optPBE-vdW predicts that the (100) surface of tetragonal PdSi3Sr (I4mm) (6.4 Å film) has a work function of 3.97 eV.
vdW-DF2 gives Bi substituting for Te in AgTeF6 (P-31c) (1 in 4) a density of electronic states g(E) within roughly 0.4 eV on either side of the Fermi level of 0.191 states/eV per atom.
DFT (PBEsol) gives the (100) surface of tetragonal CaMnNiP2 (I-4m2) (3.8 Å film) a surface energy γ of 1.55 J m⁻².
optB88-vdW gives tetragonal Ca5Ga (P4/mmm) a calculated energy gap of 0.00 eV.
vdW-DF3-opt2 predicts that orthorhombic Mo2NbW3 (Imma) has a density of electronic states g(E) within roughly 0.4 eV on either side of the Fermi level of 0.488 states/eV per atom.
BEEF-vdW predicts that Si_{i}[0] in hexagonal Ni2ScSi (P63/mmc) (32-atom cell) has a density of electronic states g(E) within roughly 0.4 eV on either side of the Fermi level of 0.533 states/eV per atom.
AM05 gives orthorhombic NbRu6V2Zn3 (Immm) a density of electronic states g(E) within roughly 0.4 eV on either side of the Fermi level of 0.832 states/eV per atom.
HSE06 hybrid DFT gives hexagonal Co4NiPd (P-6m2) (remark: doubtful: it includes the strain energy of another functional's geometry) a ΔE_f of -0.07 eV/atom.
r2SCAN meta-GGA predicts that the (10-10) surface of MgO (P63mc) (11.3 Å film) has a conduction band minimum below the vacuum level of 2.68 eV. Experimentally, MgO (Fm-3m) has an electron affinity of 1.2 eV.
vdW-DF2 predicts that Cu_{Si} in epsilon-CoSi (1 in 16) (remark: doubtful: the moment doesn't fit the electron count, so bands are partly filled on this k-mesh) has a total magnetic moment per cell of 2.52 μ_B and a maximum spin magnetic moment on a single atom of 0.232 μ_B.
TM predicts that As substituting for O (next to 5 Li and 1 Nb) in Li3NbO4 (I-43m) (1 in 16) has a total magnetic moment per cell of 1 μ_B and a maximum spin magnetic moment on a single atom of 0.351 μ_B.
HSE06 hybrid DFT gives monoclinic GeInS4Y (P21) a unit-cell parameter a of 6.510 Å, a b-axis length of 6.698 Å and a lattice parameter c of 8.710 Å.
HSE06 hybrid DFT gives In_{Y} (site 1 of 2) in monoclinic S5SiY6 (C2/m) (1 in 18) (remark: doubtful: it includes the strain energy of another functional's geometry) a substitution energy E_sub of 3.42 eV.
DFT-LDA gives Si_{S} in hawleyite (CdS) (1 in 16) a total magnetic moment per cell of 2 μ_B and a maximum spin magnetic moment on a single atom of 0.843 μ_B.
HSE06 hybrid DFT predicts that tetragonal AgO4PZn (I-4) (remark: doubtful) has a harmonic mean of the directional hole effective masses of 3.877 mₑ.
r2SCAN meta-GGA gives monoclinic LaO2Sc (C2/m) a theoretical density of 4.588 g/cm^3, a mean nearest-neighbour (NN) spacing of 2.116 Å and a mean Sc–neighbor distance (2 nearest neighbors) of 2.002 Å.
HSE06 hybrid DFT gives Au_{Zn} in cubic Cu7Zn (Fm-3m) (1 in 4) (remark: doubtful: it includes the strain energy of another functional's geometry) a substitution energy E_sub of 0.02 eV.
HSE06 hybrid DFT gives BaSiTe3 (P-1) an electron effective mass of 0.75 mₑ.
r2SCAN meta-GGA predicts that Fe_{Ru} in tetragonal Co3Cu2RuTi6 (P4mm) (1 in 4) (remark: doubtful) has a density of electronic states g(E) within roughly 0.4 eV on either side of the Fermi level of 0.730 states/eV per atom, a spin polarization near the Fermi level of 23.00 % and a maximum spin magnetic moment on a single atom of 1.504 μ_B.
r2SCAN+D3(BJ) gives rhombohedral STeW (R3m) a calculated energy gap of 0.40 eV.
WC predicts that V_{Se}[0] (site 2 of 4) in a sheet of Hf3Se8Ti (36-atom cell) has a work function of 4.99 eV.
TM gives monoclinic Hf3S2Se8Zr2 (Cm) a calculated energy gap of 0.59 eV.
DFT (PBEsol) gives V_{La}[0] (6-fold site) in tetragonal Ga2La5Sn (I4/mcm) (32-atom cell) a density of electronic states g(E) within roughly 0.4 eV on either side of the Fermi level of 1.087 states/eV per atom.
PET-OMAD-S (machine-learned potential) gives monoclinic Ag3AuBi4Cs8 (C2/m) a polycrystalline transverse sound velocity of 0.930 km/s and a θ_D^el of 89.28 K.
HSE06 hybrid DFT gives Mg_{In} (site 2 of 5) in monoclinic As3GaIn5P3 (Pm) (1 in 10) (remark: doubtful: it includes the strain energy of another functional's geometry) a substitution energy E_sub of 0.35 eV.
r2SCAN meta-GGA gives Ag substituting for Pt in SrPtGa3 (I4mm) (1 in 5) a unit-cell parameter a of 4.379 Å, a lattice parameter c of 10.74 Å, an average of the 5 shortest interatomic distances from the doping site of 2.636 Å and a change in cell volume per atom of 0.849 %.
rMS-RPBEl gives the (11-20) surface of hexagonal CuNiTa (P-6m2) (8.3 Å film) a calculated energy gap of 0.00 eV.
DFT-LDA predicts that the (100) surface of tetragonal AsBaCdF (P4/nmm) (13.1 Å film) has a conduction band minimum below the vacuum level of 2.87 eV.
HSE06 hybrid DFT predicts that the (110) surface of monoclinic AuPd4Sn (C2/m) (7.1 Å film) (remark: doubtful) has a density of electronic states g(E) within roughly 0.2 eV on either side of the Fermi level of 0.342 states/eV per atom.
HSE12s gives orthorhombic Al6Hf5NbPd4 (Amm2) a calculated energy gap of 0.00 eV.
r2SCAN meta-GGA predicts that Pt_{Au} in orthorhombic AuBa2Sn3 (Fmmm) (1 in 4) has a unit-cell parameter a of 9.575 Å, a b-axis length of 10.14 Å, a lattice parameter c of 16.60 Å, an average of the 3 shortest interatomic distances from the doping site of 2.623 Å and a change in cell volume per atom of -0.701 %.
vdW-DF2 predicts that the (100) surface of CaNi2O5 (Pmmn) (3.6 Å film) (remark: doubtful: it includes the strain energy of another functional's geometry) has a surface energy γ of 0.61 J m⁻².